DFT results

We ran r2SCAN+rVV10 on InSb₂Te₄ [R3̄m] and found that its density ρ is 6.49 g/cm3, its E_hull (compound itself excluded from the hull) is 37 meV/atom, its cohesive energy (E_coh) is 2.80 eV per atom and its density of states at the Fermi level is 0.45 per eV per atom.